Calculated properties

low-density amorphous structure of InGaZnO$_{4}$ at 4.75 grams per cubic centimetre, O atom (bonded to 2 In, 1 Ga and 1 Zn; 2.52 Å from the defect) at an O vacancy holding two H (charge 0; as two H on metals; the missing O was bonded to 2 In and 1 Ga; nearest metals Ga at 1.7 Å, In at 2.0 Å, In at 2.4 Å, Ga at 3.3 Å and Zn at 3.8 Å) by HSE06 on r2SCAN geometries (remark: such values missed their lab check; a learned potential made the glass) → quadrupole coupling C_Q of ¹⁷O 4.38 MHz